According to transition-state theory on rev-vdW-DF2//r2SCAN+rVV10, tetrakis(dimethylamido)hafnium adsorbed on a full inhibitor layer of benzotriazole (bound by benzotriazole + OH* → C6H4N3* + H2O; 4.2 per nm²) on a-HfO2 with a surface OH coverage of 6.7 per nm² (surface cell area 1.19 nm²) (remark: not checked against measurements; one patch of a glass that a learned potential made; with estimated vibrations) has a base-10 logarithm of the rate constant for desorption of the intact molecule in s⁻¹ at 150 °C of 11.8.
At the transition-state theory on optB88-vdW//r2SCAN+rVV10 level, tetrakis(dimethylamido)hafnium adsorbed on a full inhibitor layer of CF3C2H4SH (bound by CF3C2H4SH → C3H4SF3* + ½ H2; 5.7 per nm²), less one molecule per cell, on clean Ru(0001) surface (surface cell area 1.57 nm²) (remark: not checked against measurements; the reference layer relaxed to a lower form; with estimated vibrations) shows a base-10 logarithm of the rate constant for desorption of the intact molecule in s⁻¹ at 150 °C of 11.5 and a base-10 logarithm of the rate constant for desorption of the intact molecule in s⁻¹ at 250 °C of 12.9.